First-principles data

the gas-phase reaction BiMe2(SiH3) → BiMe2 + SiH3
functional: a collision-limit estimate on ωB97M(2)//PBE0-D3(BJ)
remark: not checked against measurements
upper limit of log10 k∞ (k∞ in s⁻¹) at 200 °C: -6.7
upper limit of log10 k∞ (k∞ in s⁻¹) at 300 °C: -2.4
upper limit of log10 k∞ (k∞ in s⁻¹) at 400 °C: 0.6

the gas-phase reaction MoCl5(AsH3) → MoCl5 + AsH3
functional: a collision-limit estimate on ωB97M-V//PBE0-D3(BJ)
remark: not checked against measurements; at the collision or kT/h limit
upper limit of log10 k∞ (k∞ in s⁻¹) at 400 °C: 13.1

gas-phase reaction InBr3 → InBr2 + Br
functional: a collision-limit estimate on PBE0-D3(BJ)
remark: not checked against measurements
upper limit of log10 k∞ (k∞ in s⁻¹) at 200 °C: -15.9
upper limit of log10 k∞ (k∞ in s⁻¹) at 300 °C: -10.1
upper limit of log10 k∞ (k∞ in s⁻¹) at 400 °C: -6.0

gas-phase reaction PMe2(CF3) → PMe2 + CF3
functional: a collision-limit estimate on PBE0-D3(BJ)
remark: not checked against measurements
upper limit of log10 k∞ (k∞ in s⁻¹) at 200 °C: -13.6
upper limit of log10 k∞ (k∞ in s⁻¹) at 300 °C: -7.9
upper limit of log10 k∞ (k∞ in s⁻¹) at 400 °C: -3.9

the gas-phase reaction NiCl2(py) → NiCl2 + pyridine, py: pyridine
functional: a collision-limit estimate on ωB97M(2)//PBE0-D3(BJ)
remark: not checked against measurements
upper limit of log10 k∞ (k∞ in s⁻¹) at 200 °C: 2.1
upper limit of log10 k∞ (k∞ in s⁻¹) at 300 °C: 4.8
upper limit of log10 k∞ (k∞ in s⁻¹) at 400 °C: 6.6

the gas-phase reaction TaI → Ta + I
functional: a collision-limit estimate on r2SCAN-D4//PBE0-D3(BJ)
remark: not checked against measurements; spin-orbit coupling is treated only roughly; a ground state's spin is unsure
upper limit of log10 k∞ (k∞ in s⁻¹) at 200 °C: -17.3
upper limit of log10 k∞ (k∞ in s⁻¹) at 300 °C: -11.8
upper limit of log10 k∞ (k∞ in s⁻¹) at 400 °C: -7.9

the gas-phase reaction SnH3(CF3) → SnH3 + CF3
functional: a collision-limit estimate on PBE0-D3(BJ)
remark: not checked against measurements
upper limit of log10 k∞ (k∞ in s⁻¹) at 200 °C: -10.5
upper limit of log10 k∞ (k∞ in s⁻¹) at 300 °C: -5.5
upper limit of log10 k∞ (k∞ in s⁻¹) at 400 °C: -2.0

gas-phase reaction Ti(OMe)4(NH2Me) → Ti(OMe)4 + MeNH2
functional: a collision-limit estimate on r2SCAN-D4//PBE0-D3(BJ)
remark: not checked against measurements
upper limit of log10 k∞ (k∞ in s⁻¹) at 200 °C: 12.6